First-principles data

formula	symmetry	system	theory	remark	result
RuNi2Al3	P4/mmm	-	DFT-PBEsol	-	lowest optical phonon at the zone centre (negative if imaginary) 133.7 cm⁻¹
Heusler TiNi₂Sn	-	(110) facet, slab thickness = 8.5 Å	N12	doubtful	density of states within about 0.2 eV of the Fermi level 0.922 states/eV per atom
Sc2PbZrO6	Pmn21	neutral Pb vacancy, 40-atom cell, from the pure elements	r2SCAN+SOC	-	defect formation energy 3.04 eV
Sr₂ScZrO₆	P2₁/c	-	DFT-r2SCAN	-	density of states within about 0.4 eV of the Fermi level 0.874 states/eV per atom
MoGaO₃	C2/c	(110) facet, slab thickness = 13.4 Å	r2SCAN+rVV10	not the ground state; doubtful: it includes the strain energy of another functional's geometry	surface energy 1.21 J/m2
BaAg₃In	I4mm	(100) facet, slab thickness = 10.0 Å	MS-PBEl	doubtful: it includes the strain energy of another functional's geometry	surface energy 0.58 J/m2
La3PtCu	C2/m	(010) surface, 8.1 Å film	DFT-r2SCAN	-	mean distance to the nearest neighbour 2.768 Å; distance between the film's outermost nuclei 6.300 Å; shortest distance between two atoms 2.469 Å
Y₃Fe₇Si₂	C2/m	neutral yttrium-site vacancy (16-fold site), supercell size: 36 atoms	DFT-PBEsol	-	mean outward shift of the defect site's first shell of neighbours -0.033 Å; largest shift of a host atom 0.302 Å
K₃ScCl₆	R3̄	neutral scandium-on-potassium antisite (site 1 of 2), pure-element reservoirs, 30-atom supercell	WC	doubtful: it includes the strain energy of another functional's geometry	defect formation energy 2.19 eV
RaRhF₆	R3̄m	-	DFT-PBEsol	-	elastic constant C13 30.28 GPa; elastic constant C33 104.8 GPa; elastic constant C44 14.48 GPa; largest spin moment on one atom 0.580 μB; Poisson's ratio (Hill average) 0.327; longitudinal speed of sound in a polycrystal 3.592 km/s
RhPt3	R-3m	-	HSE12s	-	calculated band gap 0.00 eV
ZrTaCoSi₂	I4̄m2	(100) facet, slab thickness = 5.7 Å	DFT-PBEsol	-	surface energy 2.08 J/m2